HSE06-D3(BJ)//r2SCAN+rVV10 run on hydrogen-passivated silicon (001) 2×1 surface at +3.0% strain parallel to the surface, reaction PH3(g) + H* → PH2* + H2(g) (exchange with a surface group; the two bonds swap partners) at a surface Si atom, 2.51 nm² simulation cell (remark: not checked against measurements) finished: adsorption energy before reaction (negative if bound) = -0.35 eV, reaction energy (from the separated reactants to the separated products) = -0.34 eV, reaction energy (from the separated reactants to the adsorbed products, before desorption) = -0.39 eV, desorption energy of the gaseous product = 0.06 eV
r2SCAN+rVV10 run on SiO2(101) surface (α-cristobalite) bearing 4.9 OH/nm² as single silanols, reaction O-Mo(NtBu)2(NMe2)* + H → O-Mo(NtBu)2* + HNMe2 (ligand's removal by a hydrogen atom; following O-H* + Mo(NtBu)2(NMe2)2 → O-Mo(NtBu)2(NMe2)* + HNMe2; the grafted Mo is bonded to one O of the surface), 1.63 nm² simulation cell (remark: not checked against measurements; the surface has already gained unpaired spins) finished: adsorption energy before reaction (negative if bound) = -1.00 eV
HSE06-D3(BJ)//r2SCAN+rVV10 run on H-terminated Si0.5Ge0.5(100)-(2×1) with one H per dimer atom, reaction Si-H* + Ti(OiPr)4 → Si-Ti(OiPr)3* + iPrOH (ligand exchange on a hydrogen-ended surface), 1.22 nm² simulation cell (remark: not checked against measurements; one random arrangement of the alloy) finished: adsorption energy before reaction (negative if bound) = -1.00 eV, reaction energy (from the separated reactants to the separated products) = 0.06 eV, reaction energy (from the separated reactants to the adsorbed products, before desorption) = -0.30 eV, desorption energy of the gaseous product = 0.36 eV